compound & functional & remark & result \\
\hline
hexagonal Ti(0001) grown on orthorhombic ZnSiN2(120) & r2SCAN+rVV10 & this method failed a lab check: work of separation & work of separation W_sep 3.90 J m⁻² \\
Fm-3m MgSe(100) on P-4m2 AlGaAs2(100) [zincblende (110)] & r2SCAN+rVV10 with HSE06 band edges & - & valence-band offset (film minus the substrate) -1.59 eV; conduction-band offset (film minus the substrate) -0.800 eV \\
cubic Ta3Al2C(100) grown on rock-salt KI(100) & r2SCAN+rVV10 & this method failed a lab check: work of separation & work of separation W_sep 0.810 J m⁻² \\
film of CoSi2 on BP(001) & r2SCAN with HSE06 band edges & this method failed a lab check: a barrier's change between two contacts on one III–V crystal; this method failed a lab check: a barrier's change between two nitrides or other such compounds on Si or Ge & barrier height Φ_Bn 1.05 eV; barrier height Φ_Bp 0.900 eV \\
orthorhombic NiSi(001) grown on rhombohedral CdCl2(0001) & r2SCAN+rVV10 & this method failed a lab check: work of separation & work of separation W_sep 0.350 J m⁻² \\
hexagonal Ru(0001) grown on cubic SrF2(111) & r2SCAN+rVV10 & - & shortest interatomic distance across the interface 2.53 Å; interface dipole barrier 1.49 eV \\
film of PdIn on AlGaAs2(110) & r2SCAN with HSE06 band edges & this method failed a lab check: a barrier's change between two contacts on one III–V crystal; this method failed a lab check: a barrier's change between two nitrides or other such compounds on Si or Ge & barrier height Φ_Bn 1.01 eV; barrier height Φ_Bp 0.732 eV \\
cubic Ir(100) grown on cubic PdCu3(100), fit 2 & r2SCAN+rVV10 & - & work of separation W_sep 5.25 J m⁻²; shortest interatomic distance across the interface 2.64 Å; work function difference (film minus the substrate) 1.19 eV \\